DFT results

DFT-PBEsol run on LaYbSe2S in Cmc21, +2.25% uniaxial strain along [010] finished: electron effective mass m* = 0.55 m_0
DFT (LDA) run on scheelite-type KTcO4 in I41/a, -0.8% biaxial strain in the (001) plane finished: calculated band-gap energy = 3.40 eV
DFT-PBEsol run on MgPb2S2Se in #107 finished: heat of formation = -0.75 eV atom⁻¹
DFT-PBEsol run on GaMn4Nb4Ni4Tl3 in #215 (remark: not the ground state) finished: lowest Γ-point phonon frequency excluding acoustic modes (imaginary reported as negative) = 50.79 cm⁻¹